Calculated properties

[GGA-PBEsol] D022 vanadium trialuminide in I4/mmm, No. 139, gadolinium incorporated on the vanadium sublattice, 1 out of 9: density of states within about 0.4 eV of the Fermi energy = 0.345 states/eV per atom, spin polarisation near the Fermi level = -3.96 %
[GGA-PBEsol] TiRu3P2 in Pmc21, neutral Ru-on-P antisite (next to 8 Ru and 1 Ti), 24-atom cell: density of states within about 0.4 eV of the Fermi energy = 0.567 states/eV per atom
[HSE12] nickel diphosphide in Pnnm, No. 58, silver incorporated on the nickel sublattice, 25% Ag doping: density of states within about 0.4 eV of the Fermi energy = 0.242 states/eV per atom
[HSE06 hybrid DFT] InSbTe2, Se substituting for Te (5-fold site) in a sheet, 1 in 16: density of states within about 0.4 eV of the Fermi energy = 0.252 states/eV per atom
[MS-B86bl] In3GaBi4 in P-43m, No. 215: density of states within about 0.4 eV of the Fermi energy = 0.451 states/eV per atom
[HISS] La12AgAl3 in P4/mmm, No. 123, cadmium incorporated on the aluminum sublattice (site 2 of 2), 1 out of 6: density of states within about 0.4 eV of the Fermi energy = 0.997 states/eV per atom
[DFT-LDA] Fe4CoAl2 in R-3m, No. 166: density of states within about 0.4 eV of the Fermi energy = 0.938 states/eV per atom, spin polarisation near the Fermi level = -3.27 %, largest on-site spin moment = 2.158 Bohr magnetons
[rev-vdW-DF2] Nb2W5Mo5 in C2/m, Re substituting for W (next to 3 Mo, 2 Nb and 3 W), 20% Re: density of states within about 0.4 eV of the Fermi energy = 0.534 states/eV per atom
[HSEsol] Ti2TaCo3 in P4/mmm, Mg substituting for Ti, 1 in 8 (remark: doubtful: the cells may be in different spin or electronic states, so their differences needn't come from the stated change): density of states within about 0.4 eV of the Fermi energy = 0.367 states/eV per atom, spin polarisation near the Fermi level = 47.73 %, cell spin magnetic moment = 13.54 Bohr magnetons, largest on-site spin moment = 1.667 Bohr magnetons
[r²SCAN+SOC] HfPd8Al2 in Immm, No. 71, neutral missing aluminum atom, supercell size: 33 atoms: density of states within about 0.4 eV of the Fermi energy = 0.354 states/eV per atom
[HSE06 hybrid DFT] Ba2Pt3AuGa4 in P-4m2, No. 115, iridium incorporated on the platinum sublattice (4-fold site), 1 out of 12: density of states within about 0.4 eV of the Fermi energy = 0.460 states/eV per atom
[GGA-PBEsol] YbCdGe in P31m, No. 157 (remark: doubtful): density of states within about 0.4 eV of the Fermi energy = 3.288 states/eV per atom